DFT results

monoclinic calcium manganese tantalum oxide Ca₂MnTaO₆ (P2₁/m), neutral tantalum monovacancy, 40-atom cell by r2SCAN → mean outward relaxation of the nearest neighbours around the defect 0.202 angstrom, maximum host-atom displacement 0.454 angstrom
hexagonal zirconium ruthenium silicide Zr₆RuSi₂ (P-62m) by PET-MAD-S 1.6 (machine-learned potential) → cell volume per atom 19.9 Å^3/atom
D022 VAl₃, palladium dopant on an aluminum site (site 1 of 2), 1 in 27 by BLYP → DOS within ~0.4 eV of E_F 0.469 states/eV per atom
orthorhombic potassium tantalum niobium oxide K₃Ta₂NbO₉ (Cmmm), neutral fluorine at an interstitial site, 30-atom cell, from the pure elements by SevenNet-l3i5 (machine-learned potential) → E_form 0.69 eV
Tl5Br4I (C2/m), (100) surface, 13.5 Å film by r2SCAN-L (remark: doubtful: it includes the strain energy of another functional's geometry) → surface energy γ 0.19 J/m^2
tetragonal NbMo₈ intermetallic (I4/mmm), (110) slab, 13.3 Å film by HSE06 → calculated band gap E_g 0.00 eV
rhombohedral Ti₆Ni₇ intermetallic (R-3m), (10-11) slab, 8.1 Å film by PBEsol → net spin moment 0.12 μB per atom
tetragonal lanthanum zinc silicide LaZnSi (I-4m2), neutral lanthanum self-interstitial, 30-atom cell by PBEsol → DOS within ~0.4 eV of E_F 0.456 states/eV per atom
MnCoAl12 (Amm2), neutral Al vacancy (next to 10 Al and 1 Co), 28-atom cell, from the pure elements by PBEsol → E_form 0.37 eV
Ga2Al2NP3 (R3m), (11-20) surface, 5.5 Å film by r2SCAN+D3(BJ) → surface energy γ 0.96 J/m^2
hexagonal InYGa intermetallic (P-62m) by HSE06 (remark: doubtful: it includes the strain energy of another functional's geometry) → formation energy from the elements -0.60 eV per atom
MnIr₂Al₄ intermetallic, thin film exposing the (0001) face, about 13 Å thick (on the ordered crystal's own axes), with In for the outermost Al by PBEsol → net spin moment 0.45 μB per atom